First-principles data

## Al2 Ru1 in #139
r²SCAN+rVV10 results
formation energy: -0.75 eV/atom

## HfTa2NbC4 in Cmmm, +3% uniaxial strain along [100]
PET-OMat-S (machine-learned potential) results
cell volume per atom: 11.7 A^3/atom

## Si8 Ti5 V3 in #65, +1% uniaxial strain along [001]
r2SCAN results
a-axis length: 8.407 Å
b lattice parameter: 14.91 Å
c: 3.532 Å
volumetric mass density: 4.626 g/cc
nearest-neighbor distance averaged over all atoms: 2.545 Å
minimum first-shell coordination distance d_min of Si: 2.517 Å

## Au1 Bi1 Cu1 Sn1 in #10, +1.6% uniaxial strain along [010]
PBE results
a-axis length: 5.335 Å
b lattice parameter: 4.517 Å
c: 7.632 Å
volumetric mass density: 10.62 g/cc
nearest-neighbor distance averaged over all atoms: 2.750 Å
minimum first-shell coordination distance d_min of Au: 2.667 Å

## Al13 Os4 in #12, -1.5% uniaxial strain along [100]
PBE results
maximum distance from Al to its first-shell neighbors: 3.328 Å
average Poisson strain: 0.366 %

## rutile hafnium dioxide, +3% biaxial strain in the (001) plane
HSE06@PBE results
theoretical band gap Eg: 5.53 eV
experiment: unstrained HfO2 (monoclinic, P21/c): band gap 6.0 eV (approximate)

## ScGa2AlO6 in R3
PBE results
formation energy: -2.49 eV/atom

## 8H-zinc(II) sulfide, -3% biaxial strain in the (0001) plane
PBE results
a-axis length: 3.730 Å
c: 25.62 Å
volumetric mass density: 4.193 g/cc
nearest-neighbor distance averaged over all atoms: 2.319 Å
minimum first-shell coordination distance d_min of Zn: 2.318 Å
maximum distance from Zn to its first-shell neighbors: 2.345 Å
experiment: unstrained ZnS (8H, P63mc): a = 3.82, c = 24.96 Å; unstrained ZnS (phase not stated): density 4100 kg/m³ (Ag-activated scintillator)